Simulation summary

1. CaIrO3-type MgSiO$_{3}$, strained +2.25% in shear between [010] and [100]: r2SCAN+D3(BJ)-ATM elastic strain energy 1.107 meV per atom, shear stress 1.948 GPa
2. Zn$_{2}$NbTi in P4/mmm, #123: DFT (r2SCAN) softest optical mode frequency at q = 0 (negative if unstable) 153.0 1/cm
3. Ru$_{6}$GeSi$_{2}$ in P$\bar{6}$2m, #189, at the lattice parameters of Pd$_{6}$GeSi$_{2}$: hybrid DFT (HSE06) net magnetic moment μ 0.33 Bohr magnetons per atom
4. CsBa2TlI6 in R3: DFT (r2SCAN) volume per atom 55.5 Å³/atom